Simulation summary

compound  symmetry  case  functional  result
In2N8Sc5Y  #160  +4.5% strain along the [11-20] axis, no transverse cell relaxation  r²SCAN  average nearest-neighbor distance ⟨d_NN⟩ 2.282 Å; distance from yttrium to the closest atom in its first coordination shell 2.370 Å; maximum first-shell bond length around yttrium 2.409 Å
InGa2AlO6  R3  +1.5% uniaxial strain along [0001], other dimensions held  GGA-PBEsol  average nearest-neighbor distance ⟨d_NN⟩ 1.942 Å; distance from oxygen to the closest atom in its first coordination shell 1.906 Å; maximum first-shell bond length around oxygen 2.274 Å
AsGaInSb  #156  +1% equibiaxial strain in (0001), other strain components zero  GGA-PBE  average nearest-neighbor distance ⟨d_NN⟩ 2.673 Å; distance from antimony to the closest atom in its first coordination shell 2.709 Å; maximum first-shell bond length around antimony 2.796 Å
TiVSi2  Pmmm  +3.6% shear strain between [100] and [010]  r²SCAN  average nearest-neighbor distance ⟨d_NN⟩ 2.503 Å; distance from vanadium to the closest atom in its first coordination shell 2.503 Å; maximum first-shell bond length around vanadium 2.815 Å
Fe3CoTe4  P-4m2  +3% biaxial strain in the (001) plane, other dimensions held  rev-vdW-DF2  average nearest-neighbor distance ⟨d_NN⟩ 2.539 Å; distance from tellurium to the closest atom in its first coordination shell 2.479 Å; maximum first-shell bond length around tellurium 2.599 Å
Ti4NbN5  R-3m  +3% uniaxial strain along [0001], other dimensions held  LDA  average nearest-neighbor distance ⟨d_NN⟩ 2.118 Å; distance from titanium to the closest atom in its first coordination shell 2.101 Å; maximum first-shell bond length around titanium 2.117 Å
zirconium titanate  #141  +1.5% equibiaxial strain in (100), other strain components zero  GGA-PBE  average nearest-neighbor distance ⟨d_NN⟩ 1.876 Å; distance from titanium to the closest atom in its first coordination shell 1.821 Å; maximum first-shell bond length around titanium 1.831 Å
AlAs4In3  #8  -1.5% equibiaxial strain in (001), other strain components zero  GGA-PBEsol  average nearest-neighbor distance ⟨d_NN⟩ 2.517 Å; distance from indium to the closest atom in its first coordination shell 2.580 Å; maximum first-shell bond length around indium 2.634 Å
AsSSbTe2  -  sheet  GGA-PBEsol  average nearest-neighbor distance ⟨d_NN⟩ 2.767 Å; geometric thickness (center to center of the outermost atoms) 6.659 Å; a-axis length 3.995 Å; lattice parameter b 6.966 Å; mean As-site bond distance (CN = 6) 2.800 Å
SeTeTi  -  sheet  GGA-PBE  average nearest-neighbor distance ⟨d_NN⟩ 2.629 Å; geometric thickness (center to center of the outermost atoms) 3.284 Å; a-axis length 3.641 Å; mean Ti-site bond distance (CN = 6) 2.673 Å
AlInN2  P4/mmm  on the lattice of ScInN2  GGA-PBE  average nearest-neighbor distance ⟨d_NN⟩ 2.301 Å; mean Al-site bond distance (CN = 6) 2.310 Å
GeO8Si3  #143  +2.4% equibiaxial strain in (0001), other strain components zero  GGA-PBEsol  average nearest-neighbor distance ⟨d_NN⟩ 1.628 Å; distance from germanium to the closest atom in its first coordination shell 1.724 Å; maximum first-shell bond length around germanium 1.739 Å
indium monotelluride  -  sheet, +1% in-plane biaxial strain  GGA-PBE  average nearest-neighbor distance ⟨d_NN⟩ 2.859 Å; geometric thickness (center to center of the outermost atoms) 5.557 Å; distance from indium to the closest atom in its first coordination shell 2.823 Å; maximum first-shell bond length around indium 2.894 Å
Ga2Sn2Te5  #164  using the Ge2Ga2Te5 cell parameters  rVV10  average nearest-neighbor distance ⟨d_NN⟩ 2.934 Å; mean Sn-site bond distance (CN = 6) 3.087 Å
HfO4V  #113  +2% equibiaxial strain in (001), other strain components zero  GGA-PBEsol  average nearest-neighbor distance ⟨d_NN⟩ 1.955 Å; distance from hafnium to the closest atom in its first coordination shell 2.071 Å; maximum first-shell bond length around hafnium 2.127 Å
CLLC  #123  -3% equibiaxial strain in (001), other strain components zero  GGA-PBE  average nearest-neighbor distance ⟨d_NN⟩ 2.819 Å; distance from cesium to the closest atom in its first coordination shell 3.680 Å; maximum first-shell bond length around cesium 3.835 Å